CoSi2 (space group Fm-3m, #225), Nb substituting for Co by DFT-r2SCAN → Bader charge of Nb 0.68 e, magnetic moment of Nb 0 μB, relaxation volume 12.4 Å³, shortest Nb-Si distance 2.42 Å, shortest Nb-Co distance 3.13 Å
SiHI2 adsorbed on Si-terminated tetragonal WSi2(112) precovered with 5.6 I per nm², 1.24 nm² cell by rev-vdW-DF2 (remark: the surface itself rearranges; the layer rearranges into a higher form than its reference, and a lower one may exist; the layer has a lower arrangement that the search missed; may include a further rebuilding of the surface) → shortest bond from adsorbate Si to surface Si 2.39 Å, longest I-Si bond length within the adsorbate 2.48 Å, Si-H bond length within the adsorbate 1.50 Å